DFT results

We ran HSE on RbBeAs [P-6m2, No. 187] and found that its calculated band gap is 1.5 eV. When Zr3AlC [Pm-3m, No. 221] is calculated with HSE (remark: doubtful: it includes the strain energy of another functional's geometry), the heat of formation is -0.6 eV atom⁻¹. We ran GGA-PBEsol on Hf2Si [I4/mcm, No. 140] (uniaxially strained by +1% along [110]) and found that its mean atomic volume is 18 Å³/atom. When CaMg2N2O8 [P-3, No. 147] is calculated with HSE, the mean atomic volume is 12 Å³/atom. When Ag2CaSrCl6 [R3] is calculated with GGA-PBEsol, the elastic constant C33 is 45.68 GPa, the elastic constant C44 is 8.54 GPa, the VRH Poisson's ratio is 0.412, the polycrystalline P-wave velocity is 3.636 km s⁻¹, the polycrystalline shear wave velocity is 1.404 km s⁻¹ and the Debye characteristic temperature from elastic data is 160.5 K. We ran PBEsol+D3(BJ) on SrPb2Br5Cl [Cm, No. 8] and found that its CBM effective mass is 0.75 m_0. We ran r2SCANh on KVBr6 [F-43m, No. 216] and found that its calculated band gap is 1.0 eV. When AuAgF6 [P312, No. 149] is calculated with r2SCAN+SOC, the calculated lowest direct bandgap is 0.835 eV. When Hf2PtNiGe2 [P-4m2, No. 115] is calculated with r²SCAN, the reciprocal of the direction-averaged inverse hole effective mass is 0.399 m_0. We ran HSEsol on Ti2TaRh3 [P4/mmm] and found that its DOS within ~0.2 eV of E_F is 0.617 states/eV per atom. We ran PET-MAD-S 1.6 (machine-learned potential) on Sr2Zn3Al [Cm, No. 8] and found that its G_Hill is 20.49 GPa, its Hill-averaged Young's modulus is 52.31 GPa, its VRH Poisson's ratio is 0.277, its polycrystalline P-wave velocity is 3.780 km s⁻¹, its polycrystalline shear wave velocity is 2.101 km s⁻¹ and its Debye characteristic temperature from elastic data is 242.4 K. We ran HSE12s on Sr2AlO3H [I4mm, No. 107] (under 6 GPa pressure) and found that its calculated band gap is 5.6 eV.